Calculations on the elementary step *SiFI → *SiF + *I on the Ni/Si-terminated (010) facet of NiSi in the cell setting with b < a < c with optB88-vdW//rev-vdW-DF2 (remark: not checked against measurements) yield a ΔE of reaction with adsorbates at infinite separation of -0.29 eV.
Calculations on the reaction AlFI* → AlF* + I* on Al/Ir-terminated IrAl(110) with optB88-vdW//rev-vdW-DF2 (remark: this method puts whole depositions too far uphill) yield a ΔE of reaction with adsorbates at infinite separation of -0.42 eV.
With r2SCAN+rVV10, we obtain for the reaction HfCp(OMe)3 → C8H13HfO3* + H* (by C-H scission; HfCp(OMe)3 = (cyclopentadienyl)trimethoxohafnium) at a full inhibitor layer of bis(dimethylamino)dimethylsilane (bound by SiMe2(NMe2)2 → SiC6H17N2* + ½ H2; 1.9 per nm²) on bare Ru(0001) (1.57 nm² cell) (remark: not checked against measurements) an E(adsorbed products) − E(separated reactants) of -0.30 eV.
Calculations on the reaction Al(CH3CH(CH2)CH3)(acac)* → Al(CH3CH(CH2)CH3)* + acac* on Al/Sc-terminated Al3Sc(111) (acac: acetylacetonate) with RPBE//rev-vdW-DF2 (remark: this method puts whole depositions too far uphill) yield a ΔE of reaction with adsorbates at infinite separation of -0.30 eV.
With RPBE//rev-vdW-DF2, we obtain for the reaction SiF2I2* → SiF2I* + I* on Ru/Si-terminated CsCl-type RuSi(110) (remark: not checked against measurements; an adsorbed state has a lower form, perhaps behind a barrier) a ΔE of reaction with adsorbates at infinite separation of -1.75 eV.
Calculations on the reaction SiBr* + H* → HBr* + Si* on Si-terminated Mo3Si(110) with optB88-vdW//rev-vdW-DF2 (remark: not checked against measurements) yield a ΔE of reaction with adsorbates at infinite separation of 0.74 eV.
With optB88-vdW//rev-vdW-DF2, we obtain for Al(CH3)3* + TaCl5* -> Al(CH3)3Cl* + TaCl4* on Al-terminated Al3Ta (110) (remark: this method puts whole depositions too far uphill; the program warned about an electronic state) a ΔE of reaction with adsorbates at infinite separation of -0.70 eV.
Calculations on the breakup of adsorbed SiH2N(C(CH3)(NCH(CH3)2))(CH(CH3)2) into surface-bound iPr-amd and SiH2 fragments on the Ni-terminated δ-Ni2Si(100) slab (bulk axes b < a < c) (iPr-amd: N,N'-diisopropylacetamidinate) with rev-vdW-DF2 (remark: not checked against measurements) yield a ΔE of reaction with adsorbates at infinite separation of 0.14 eV.
Calculations on the reaction Co(EtCp)2* → Co(cyclo[C(CHCH3)CHCHCHCH])(EtCp)* + H* on Si-terminated CoSi2(111) with optB88-vdW//rev-vdW-DF2 (remark: this method puts whole depositions too far uphill) yield a ΔE of reaction with adsorbates at infinite separation of 0.10 eV.
Calculations on conversion of the ring species cyclo[C(CHCH3)CHCHCHCH]* to cyclo[C(CHCH2)CHCHCHCH]* with release of H* onto Ir(111) with optB88-vdW//rev-vdW-DF2 (remark: not checked against measurements) yield a ΔE of reaction with adsorbates at infinite separation of -0.03 eV.
With rev-vdW-DF2, we obtain for the dissociation step *C2H5 → *CH3 + *CH2 on the (111) facet of Rh (remark: not checked against measurements) a ΔE of reaction with adsorbates at infinite separation of 0.04 eV.
With rev-vdW-DF2, we obtain for SiBr2Cl2* → SiBr2Cl* + Cl* on the Si-terminated TaSi2(10-12) surface (remark: not checked against measurements) a ΔE of reaction with adsorbates at infinite separation of -1.22 eV.
Calculations on the reaction [C2H2N3]* + Ru(tmm)(CO)3 → [C2H2N3]Ru(tmm)(CO)2* + CO (Ru(tmm)(CO)3 = tricarbonyl(trimethylenemethane)ruthenium) at a full inhibitor layer of 1,2,4-triazole (bound by triazole + OH* → C2H2N3* + H2O; 3.4 per nm²) on amorphous SiO2 with 4.1 OH per nm² (1.45 nm² cell) with rev-vdW-DF2//r2SCAN+rVV10 (remark: not checked against measurements; one patch of a glass that a learned potential made; the slab has a lower form) yield an E(adsorbed products) − E(separated reactants) of 0.43 eV and a ΔE, separated reactants → separated products of 0.59 eV.
Calculations on the reaction CH3CHCH* → CH2CHCH* + H* on Si/Ti-terminated C54-TiSi2(131) (axes a < b < c) with r2SCAN+rVV10//rev-vdW-DF2 (remark: not checked against measurements) yield a ΔE of reaction with adsorbates at infinite separation of 0.14 eV.
With r2SCAN+rVV10//rev-vdW-DF2, we obtain for CH3N* → CH2N* + H* on the Si-terminated Mo5Si3(110) surface (remark: not checked against measurements) a ΔE of reaction with adsorbates at infinite separation of 0.29 eV.
Calculations on the dissociation step *MoO2(C2H5)F → *MoO2F + *C2H5 on the (110) facet of Mo with rev-vdW-DF2 (remark: this method puts whole depositions too far uphill) yield a ΔE of reaction with adsorbates at infinite separation of -0.51 eV.